* monoclinic HfO2, space group P21/c, anion-doped with nitrogen (9.38% of anion sites) and containing 4.69% compensating oxygen vacancies, stress-free, Hf32O55N6 cell: DFT (LDA) mean static dielectric constant at fixed strain 18.3, lowest principal low-frequency permittivity at constant strain, electronic plus ionic 16.2, intermediate principal clamped static permittivity ε^S 18.9, greatest principal value of the static relative permittivity tensor at zero strain change 19.7
* Al/P co-substituted anatase TiO2 with 1 Al and 1 P on the Ti sublattice per 16 f.u., lowest arrangement found, stress-free, space group P1, the ideal anatase cell's axes a ≤ b, single domain at 0 K and fixed strain: DFT-PBEsol (remark: the same calculation in r2SCAN+rVV10 missed its lab check; the cell is polar, so this may be a frozen ferroelectric's response) average static dielectric constant 38.8, static εr (E ∥ a) 45.9, static dielectric constant along b 47.2, static permittivity parallel to the c axis 23.3